DFT results

monoclinic Nd2Fe3Si2 [P21/c] by PBE => lattice constant a 7.259 Å, lattice constant b 5.713 Å, lattice constant c 12.58 Å, β of the conventional cell 91.00 °
tetragonal CuS [P42/mmc], -3% uniaxial strain along [110] by r2SCAN => lattice constant a 3.443 Å, lattice constant c 6.019 Å, density 4.458 g/cm³, mean distance to the nearest neighbour 2.286 Å, shortest distance from S to its first shell of neighbours 2.286 Å, longest distance from S to its first shell of neighbours 2.286 Å; vs experiment: unstrained CuS (covellite, P63/mmc): density = 4.7 g/cm³
trigonal InGaAlAs3 [P3m1] by PBE => lattice constant a 4.161 Å, lattice constant c 10.23 Å, density 4.721 g/cm³, mean distance to the nearest neighbour 2.514 Å
orthorhombic Hf3ZrN2 [Amm2], -1.2% uniaxial strain along [001] by PBEsol => lattice constant a 3.243 Å, lattice constant b 7.495 Å, lattice constant c 7.454 Å, density 12.00 g/cm³, mean distance to the nearest neighbour 2.204 Å, shortest distance from Hf to its first shell of neighbours 2.188 Å
Ba2BiTaO6 [P4/mmm], at 16 GPa by PBE => lattice constant a 4.176 Å, lattice constant c 8.354 Å, density 8.668 g/cm³, mean distance to the nearest neighbour 2.208 Å, shortest distance from O to its first shell of neighbours 1.911 Å, longest distance from O to its first shell of neighbours 2.088 Å
monoclinic ScInN2 [Cm], -1.5% uniaxial strain along [010] by PBE => lattice constant a 16.88 Å, lattice constant b 3.228 Å, lattice constant c 5.688 Å, density 6.393 g/cm³, mean distance to the nearest neighbour 2.268 Å, shortest distance from In to its first shell of neighbours 2.314 Å
orthorhombic MgCo3Ni3Sn6 [Cmm2], -1.6% biaxial strain in the (001) plane by PBEsol => lattice constant a 5.212 Å, lattice constant b 9.013 Å, lattice constant c 8.524 Å, density 9.036 g/cm³, mean distance to the nearest neighbour 2.627 Å, shortest distance from Ni to its first shell of neighbours 2.589 Å
orthorhombic Mn2PbSn2 [Cmce] by PBE => lattice constant a 6.084 Å, lattice constant b 20.36 Å, lattice constant c 6.839 Å
monoclinic AgCu5Sn2 [Pm], +1% biaxial strain in the (010) plane by PBEsol => lattice constant a 4.918 Å, lattice constant b 4.299 Å, lattice constant c 5.588 Å, density 9.319 g/cm³, mean distance to the nearest neighbour 2.641 Å, shortest distance from Ag to its first shell of neighbours 2.671 Å
tetragonal LaLuAl2O6 [I-42m], +2.4% uniaxial strain along [001] by PBE => lattice constant a 5.251 Å, lattice constant c 7.744 Å, density 7.213 g/cm³, mean distance to the nearest neighbour 2.015 Å, shortest distance from Al to its first shell of neighbours 1.910 Å, longest distance from Al to its first shell of neighbours 1.936 Å
tetragonal Fe [I4/mmm] by PBE => lattice constant a 2.417 Å, lattice constant c 3.683 Å, density 8.618 g/cm³, mean distance to the nearest neighbour 2.417 Å; vs experiment: Fe (Im-3m): density = 7.86 g/cm³ (pure)
cubic FeCr2O4 [Fd-3m] by PBEsol => lattice constant a 8.270 Å, density 5.257 g/cm³, mean distance to the nearest neighbour 1.956 Å, shortest distance from Fe to its first shell of neighbours 1.947 Å, longest distance from Fe to its first shell of neighbours 1.947 Å; vs experiment: a = 8.361 Å (spinel), density = 4.97 g/cm³ (spinel)